Simulation summary

The reaction C2H5O* → C2H4O + H* at a full inhibitor layer of ethanol (bound by EtOH → C2H5O* + ½ H2; 5.7 per nm²) on bare Ru(0001) (1.57 nm² cell) was studied in transition-state theory on r²SCAN+rVV10 (remark: this method missed its lab check on layers' densities and losses; the loss may only thin the layer), where its log10 of net reaction events per site per second at 150 °C, disregarding competing reactions equals 3.2, its log10 of net reaction events per site per second at 250 °C, disregarding competing reactions equals 6.1, its log10 of net reaction events per site per second at 350 °C, disregarding competing reactions equals 8.0 and its log10 of net reaction events per site per second at 450 °C, disregarding competing reactions equals 9.2.
O vacancy (V_O) in an MIM stack of amorphous Ta2O5 with TiN(001) electrodes, 5.2 more O atoms/nm² (4.2 Å from the electrode's outer plane at interface 2, in the amorphous Ta2O5, at a site bonded to 2 Ta, 8.6×10¹³ per cm²) was studied in r²SCAN (remark: one site in one model; only metastable here; not checked against measurements), where its E_f at the electrode's EF (O2 molecule reference) equals 5.95 eV, its gettering energy of this site's O into the electrode on an inner N site, the N moving towards the interface or into it (negative if exothermic) equals 6.11 eV, its E_scav(O), this site → pre-existing V_N in the electrode (negative = exothermic) equals 1.23 eV and its energy change on moving this site's O atom to the closer interface (negative if energetically favorable) equals 3.03 eV.
A Ga atom (neighbours O at 1.82, 1.86 and 1.94 Å; nearest metal Zn at 2.83 Å; 1.87 Å from the defect) with the most spin in its sphere at an O vacancy (charge +1; the missing O was bonded to 1 Ga and 2 Zn; nearest metals Ga at 1.9 Å, Zn at 2.3 Å, Zn at 2.3 Å, Zn at 3.1 Å and In at 3.7 Å) in low-density amorphous InGaZnO4 (5.24 g/cm³) was studied in r²SCAN (remark: not checked against measurements; a learned potential made the glass; this method's Ga and In couplings were 30 to 70% too small in two measured radicals; the isotropic part lacks core polarization; this form is never the stable one in HSE06), where its ⁶⁹Ga isotropic hyperfine coupling constant equals 2786 MHz, its ⁶⁹Ga hyperfine tensor eigenvalue closest to zero equals 2713 MHz, its intermediate-magnitude principal value of the ⁶⁹Ga hyperfine tensor equals 2715 MHz and its largest-magnitude principal component of the gallium-69 hyperfine interaction equals 2931 MHz.
Within r²SCAN, polar orthorhombic (Pca21) HfO2 (stress-free, uniform polarization reversal through the tetragonal structure) is found to have a spontaneous polarisation along c, taken as half the switched charge of 52.2 μC cm⁻².